## wurtzite GaN in P63mc, N on Ga's site, charge +3, spin 1/2, about Cs symmetry, nucleus: Ga with 4 N at 1.92 to 1.95 Å, 1.92 Å from the atom with the most spin, mean of 2 alike
PBEsol on HSE06 geometries results
⁶⁹Ga quadrupolar coupling constant C_Q: -9.67 MHz
net spin within the atom's Voronoi cell: -0.001 electrons

## β-Ga2O3 in C2/m, interstitial O, charge +1, spin 1/2, about C1 symmetry, nucleus: Ga with 4 O at 1.83 to 1.88 Å, 2.84 Å from the atom with the most spin
HSE results
⁶⁹Ga quadrupolar coupling constant C_Q: 19.2 MHz
quadrupolar asymmetry parameter η_Q: 0.21
net spin within the atom's Voronoi cell: -0.001 electrons
atomic p spin population ρ_p (PAW sphere): -0.001 electrons

## InGaZnO4 in P2/m, vacancy of In next to interstitial H, Ga and Zn ordered in rows, charge -1, spin 1/2, on the In site with 6 O at a mean 2.19 Å, about Cs symmetry, nucleus: Ga with 5 O at 1.87 to 2.20 Å, 4.63 Å from the atom with the most spin, mean of 2 alike
DD-PBE0 on HSE06 geometries results
⁶⁹Ga quadrupolar coupling constant C_Q: -8.01 MHz
net spin within the atom's Voronoi cell: 0.000 electrons